formula & space group & method & density of states within about 0.2 eV of the Fermi level [states/eV per atom] & mean Fermi velocity [10⁵ m/s] & spin polarisation near the Fermi level [%] & shear modulus (Hill average) [GPa] & Young's modulus (Hill average) [GPa] & elastic constant C11 [GPa] & experimental value \\
\hline
Ni & Fm-3m & revPBE & 1.709 & 2.773 & -79.22 & 91.56 & 235.9 & 261.9 & shear modulus = 80 GPa, Young's modulus = 206 GPa (293 K), C11 = 250.8 GPa (fcc, single crystal, 300 K, adiabatic) \\